Calculated properties

| Formula | Space group | System | Theory | Remark | Result |
|---|---|---|---|---|---|
| MoO$_2$Cl$_2$ on Si-terminated tetragonal MoSi$_2$(112) | - | - | rev-vdW-DF2 | this method missed its lab check on binding energies; some starts fell apart, so it may be short-lived | harmonic free energy of adsorption at 10 Pa and 200 °C -1.53 eV; harmonic free energy of adsorption at 10 Pa and 300 °C -1.25 eV; harmonic free energy of adsorption at 10 Pa and 400 °C -0.97 eV |
| a-InGaZnO$_4$ (cooling rate 3 K/ps) | - | In atom (bonded to 5 O; 3.82 Å from the defect) at an O vacancy (charge 0; the missing O was bonded to 1 In, 1 Ga and 2 Zn; nearest metals Ga at 1.5 Å, Zn at 1.5 Å, In at 2.2 Å, Zn at 2.5 Å and Zn at 3.6 Å) | LAK on r²SCAN geometries | such values missed their lab check, which had only other elements; a learned potential made the glass | ¹¹⁵In quadrupolar coupling constant C_Q -109 MHz |
| anatase TiO$_2$(001) ALD starting surface with 4.7 terminal hydroxyls (OH) per nm² | - | reaction O-H* + Hf(NMe2)4 → O-Hf(NMe2)3* + HNMe2 (first ligand exchange), periodic surface cell, 1.28 nm² | r²SCAN+rVV10 | not checked against measurements | energy of reaction between isolated reactants and isolated products -1.73 eV; ΔE$_{rxn}$ from the separated reactants to the adsorbed products, prior to desorption -2.33 eV; product desorption energy 0.60 eV |
| bare α-quartz SiO2(0001), closed by siloxane bridges | - | band of the antisymmetric Si-O stretch of O bonded to Hf and two Si (the higher in wavenumber of 2 such; one mode per cell) at the reacting site after the step HfCl4 → HfCl3* + Cl*, supercell cross-section 1.4 nm² | rev-vdW-DF2 | such values missed their lab check in r2SCAN+rVV10; the product may have lower forms | band position (harmonic approximation) 1031 cm-1 |
| acac adsorbed on Mo(110) | - | acac: acetylacetonate | rev-vdW-DF2 | - | adsorbate net charge from Bader charge analysis -1.63 e; adsorption-induced work function shift Δφ for a surface area of 1.12 nm² per adsorbate -0.60 eV; highest harmonic vibrational frequency of the adsorbate 3052 cm-1 |
| wurtzite AlN with Mg on 8.33% of the cation sites and Ge on 8.33% of the cation sites | - | stress-free, one quasi-random Al40Mg4Ge4N48 cell | r2SCAN meta-GGA | not checked against measurements | lattice constant a 3.129 angstrom; unit-cell edge c 5.017 angstrom |
| hydrogenated amorphous carbon with 36 atomic percent hydrogen (simulated as C$_{96}$H$_{54}$) | - | one Xe atom | PBE0-D3(BJ) on r²SCAN+rVV10 geometries | not checked against measurements; the glass is a bond-switching model | dissolution energy at the most favourable site (referenced to the free gas, negative for binding, 5-cell median) -0.25 eV |
| cubic Cu (copper) | Fm$\bar{3}$m | F_Cu + N_i defect complex, periodic simulation cell of 108 sites | PBEsol on rescaled r²SCAN geometries | not checked against measurements | binding energy E$_b$ in the most energetically favorable arrangement identified (positive values indicate attraction) 0.281 eV |